First-principles data

* Sn4SeSO6 in R3m, rhombohedral: DFT-r2SCAN mixing energy relative to Sn$_{2}$SO$_{3}$ and Sn$_{2}$SeO$_{3}$ in the R-3m structure 1.254 meV atom⁻¹